Zn₄GeTe₅(3 1 0) (I4̄, No. 82); r2SCAN+rVV10; E_surf: 0.38 J/m²
CaRe₈Ru₄₇ (P6̄m2, No. 187); r2SCAN; E_f: 0.00 eV/atom
Sc₂NiBi₂(011̄8) (R3m, No. 160); RPBE (remark: relaxed again to a volume 12% larger than its try's); energy of hydrogen adsorption with the revised Perdew–Burke–Ernzerhof (RPBE) functional: -0.35 eV
PdInSn (P42/mmc), (112) surface; r2SCAN; workfunction: 4.42 eV
Lu3TaV7SiO24 (P1); HSE06; E_f: -2.80 eV/atom
Bi₄As₃Se(1 0 1̄) (Pm, No. 6); RPBE; E_surf: 0.08 J/m²
SrCuIn (Pnma, No. 62); r2SCAN; G: 22 GPa; modulus of elasticity in tension: 57 GPa
Mg13InTe7Se7 (R3), (10-11) surface; r2SCAN (remark: may be polar); E_surf: 0.46 J/m²
Ba2VAs3 (Pnma); r2SCAN; bulk modulus K: 38 GPa
Cu₂SnTe₃ (Imm2, No. 44); r2SCAN+rVV10; density ρ: 6.16 g/cm³; formation energy ΔE_cp relative to the most competing phases: 18 meV atom⁻¹; cohesive energy: 3.36 eV/atom; density of states at the Fermi level: 0.07 per eV per atom; vs measured: Cu2SnTe3 (tetragonal): density 6.27 g/cm³ (calculated from X-ray cell)
CdZnO₂ (Pmc2₁, No. 26); HSE06; computed band gap: 1.59 eV
MnFeSi₂ (Fm3̄m, No. 225); r2SCAN; volume: 10.3 Å^3/atom
AlB2-type ThNi₂; r2SCAN; magnetic moment per atom: 0.00 μ_B/atom
RbZr₁₀O₄N₈ (P2₁/m, No. 11); r2SCAN; density ρ: 6.17 g/cm³; formation energy ΔE_cp relative to the most competing phases: 48 meV atom⁻¹; cohesive energy: 6.95 eV/atom; density of states at the Fermi level: 0.31 per eV per atom
Cd₃Al₂Sn₃As₈ (P4̄2m, No. 111); r2SCAN+rVV10; density ρ: 5.26 g/cm³; formation energy ΔE_cp relative to the most competing phases: 36 meV atom⁻¹; cohesive energy: 3.15 eV/atom
Rb₂Ba₄Mn₅TeO₁₈ (R3̄m, No. 166); r2SCAN+U; magnetic moment per atom: 0.00 μ_B/atom